Calculated properties

HSE gives V_O near the interface of m-HfO2 (001) over amorphous SiO2 (within a-SiO2, 6.2 Å beyond interface 1, first shell of 2 Si) (remark: one site in one model; a metastable level; this method missed its lab check) a height of the +1/0 charge-state transition level above the valence band maximum of monoclinic HfO2 of 1.14 eV, a (+1/0) charge transition level below the CBM of monoclinic HfO2 of 4.54 eV, a thermodynamic charge-state transition energy (+1/0) measured from the valence band top of amorphous SiO2 of 1.70 eV and an E_CBM(a-SiO2) − ε(+1/0) of 5.78 eV.